Calculated properties

r2SCAN run on Rh14FeV in P4/mmm finished: closest V–Rh contact distance = 2.65 Å, closest Fe–Rh contact distance = 2.66 Å, minimum Rh–Rh interatomic distance = 2.66 Å